Calculated properties

DFT (r2SCAN) predicts that Ni5Be6 (space group Immm) has a D_calc of 5.73 g/cm^3, a decomposition energy (negative if stable) of 104 meV per atom, an energy of cohesion of 4.52 eV/atom and a N(E_F) of 0.31 per eV per atom. DD-RSH-CAM with spin-orbit coupling gives MgHg3S4 (space group I-42m, tetragonal) a calculated band gap of 1.71 eV. DFT (r2SCAN) predicts that FeNi2B (space group Pnma) has a D_calc of 8.02 g/cm^3, a decomposition energy (negative if stable) of 37 meV per atom, an energy of cohesion of 5.24 eV/atom and a N(E_F) of 0.53 per eV per atom. DFT (r2SCAN) gives the (11-20) LaLuO3 surface (space group R-3, rhombohedral) an E_surf of 0.99 J m⁻². DFT (r2SCAN) gives Pb12O17 (space group P2/m) a K_0 of 49 GPa. RPBE predicts that the (11-22) NiAs-type CuSn surface has a S adsorption energy (RPBE) of -0.61 eV. DFT (r2SCAN) gives inverse Heusler Mn2CoSi (space group F-43m) an atomic volume of 11.2 A^3/atom. DFT (r2SCAN) gives the (103) surface of La3Pd4Sb4 (space group Immm) a work function of 3.18 eV. r2SCAN+rVV10 predicts that Ca4MgSe5 (space group I4/m, tetragonal) has a modulus of rigidity (G) of 38 GPa and an E of 92 GPa. DFT (r2SCAN) predicts that the (20-3) surface of Ti2BN (space group P21/m) has an E_surf of 2.23 J m⁻². hybrid DFT (HSE06) gives La15MoO16Se3S8Cl (space group Pm, monoclinic) a calculated band gap of 1.68 eV. DFT (r2SCAN) predicts that the (101) TaPd3 surface (space group Pmmn, orthorhombic) has an E_surf of 2.15 J m⁻². DFT (r2SCAN) gives the (110) La2Te3O12 surface (space group C2/c, monoclinic) an E_surf of 0.61 J m⁻². r2SCAN+U predicts that NiIn3V4O16 (space group P-1, triclinic) (element: O, face: (0 1 1)) has an E_f(V_O) at the surface of -0.04 eV. DFT (r2SCAN) predicts that LiPt5Cu3 (space group P-31m, trigonal) has a net spin moment of 0.00 μB per atom. r2SCAN+rVV10 gives NaBa3PS3Br4 (space group P6_3, hexagonal) a net spin moment of 0.00 μB per atom. DFT (r2SCAN) predicts that the (001) surface of Tl4Sr5O7 (space group P21/m) has an E_surf of 0.07 J m⁻². DFT (LDA) gives the (001) surface of Hf3ZrO6 (space group Cmm2) an E_surf of 1.61 J m⁻². DFT (r2SCAN) gives Nb3Ir4Al2Sb3 (space group P-43m, cubic) an electronic part of the relative permittivity at the r²SCAN level of 18.10. DFT (r2SCAN) gives Al12O17 (space group P6_3mc, hexagonal) a calculated smallest direct band-gap energy E_g,dir of 3.47 eV. hybrid DFT (HSE06) gives CaSn2N2 (space group R-3m, rhombohedral) a calculated smallest direct band-gap energy E_g,dir of 1.92 eV and a calculated E_gap with SO coupling of 1.87 eV. DFT (r2SCAN) predicts that PdAuBi3 (space group P21/m) has a modulus of rigidity (G) of 13 GPa and an E of 35 GPa. DFT (r2SCAN) gives V9Mn8Fe2 (space group R-3m, rhombohedral) a net spin moment of 0.26 μB per atom. r2SCAN+rVV10 gives Li2Mo3Te4 (space group P-1, triclinic) a formation energy from the elements of -0.55 eV/atom.